We ran VASP (PBE, half hole) on NC–Si–NH–Si–PH2 dimers at −1% strain and found that its ΔE_B(Si 2p) of the right atom is 0.68 eV. When the Si dimer terminated by Cl on the left atom and Br on the right at a strain of +1.5% is calculated with Quantum ESPRESSO (PBE, equivalent core), the ΔE_B(Si 2p) of the right atom is 0.53 eV. When the Si–Si dimer with NC– on the left atom and –F on the right under +1% applied strain is calculated with Quantum ESPRESSO (PBE, equivalent core), the ΔE_B(Si 2p) of the right atom is 1.01 eV. When the oxygen-bridged silicon dimer capped with hydrogen on the left and chlorine on the right is calculated with VASP (PBE, initial state), the ΔE_B(Si 2p) of the right atom is 1.06 eV. When a surface of H3C–Si(O)(O)–Si–NH2 dimers at a strain of −1.5% is calculated with r2SCAN ΔSCF with a full core hole, the ΔE_B(Si 2p) of the right atom is 0.75 eV. We ran VASP (PBE, half hole) on a surface with H-Si-S-Si-Br dimer units at a strain of −2% and found that its ΔE_B(Si 2p) of the right atom is 1.33 eV. When H3C–Si–NH–Si–H dimers at +0.5% strain is calculated with Quantum ESPRESSO (PBE, equivalent core), the ΔE_B(Si 2p) of the right atom is 0.89 eV. We ran r2SCAN ΔSCF with a full core hole on a surface of HO-Si-Si-F dimer units and found that its ΔE_B(Si 2p) of the right atom is 0.87 eV. When Br–Si–NH–Si–H surface dimer (ε = +2%) is calculated with VASP (PBE, initial state), the ΔE_B(Si 2p) of the right atom is 0.01 eV. We ran VASP (PBE, initial state) on a surface with Cl–Si(O)–Si–Br dimers under −0.45% strain and found that its ΔE_B(Si 2p) of the right atom is 0.48 eV. When a surface with Br-Si-O-Si-NH2 dimer units is calculated with VASP (PBE, half hole), the ΔE_B(Si 2p) of the right atom is 1.34 eV. We ran VASP (PBE, half hole) on the oxygen-bridged silicon dimer terminated by H3C– (left) and –F (right) at a strain of +2% and found that its ΔE_B(Si 2p) of the right atom is 1.88 eV. We ran VASP (PBE, half hole) on the dimer structure with HO–Si(O)–Si–Br bonding and found that its ΔE_B(Si 2p) of the right atom is 0.59 eV. We ran r2SCAN ΔSCF with a full core hole on the Br-Si(O)-O-Si-H dimer structure at +1% strain and found that its ΔE_B(Si 2p) of the right atom is 1.11 eV. When the F–Si(O)(O)–O–Si–Cl dimer is calculated with Quantum ESPRESSO (PBE, equivalent core), the ΔE_B(Si 2p) of the right atom is 1.81 eV. We ran Quantum ESPRESSO (PBE, equivalent core) on the NC–Si(O)–O–Si–H surface dimer under +1% strain and found that its ΔE_B(Si 2p) of the right atom is 1.09 eV. We ran Quantum ESPRESSO (PBE, equivalent core) on the H3CO-Si(O)(O)-CH2-Si-F dimer structure (ε = −1%) and found that its ΔE_B(Si 2p) of the right atom is 1.52 eV. When the dimer structure with H3CO–Si(O)–Si–H bonding is calculated with VASP (PBE, initial state), the ΔE_B(Si 2p) of the right atom is -0.13 eV. When a surface of H3CO-Si-Si-H dimer units is calculated with Quantum ESPRESSO (PBE, equivalent core), the ΔE_B(Si 2p) of the right atom is 0.21 eV. We ran r2SCAN ΔSCF with a full core hole on H–Si–CH2–Si–Cl dimers and found that its ΔE_B(Si 2p) of the right atom is 1.21 eV. When H–Si–Si(CH2)–H dimers is calculated with Quantum ESPRESSO (PBE, equivalent core), the ΔE_B(Si 2p) of the right atom is 0.19 eV. We ran VASP (PBE, half hole) on the oxygen-bridged dimer Cl-Si(O)-O-Si-CH3 strained by +1% and found that its ΔE_B(Si 2p) of the right atom is 1.10 eV. We ran VASP (PBE, half hole) on the H/F-terminated Si surface made up of H-Si-Si-F dimers and found that its ΔE_B(Si 2p) of the right atom is 1.08 eV.